At the DFT (PBE) level, neutral Cu at an interstitial site (Cu_i) in wurtzite magnesium oxide [#186] (supercell of 48 atoms, under oxygen-rich conditions) shows an E_form of 5.12 eV.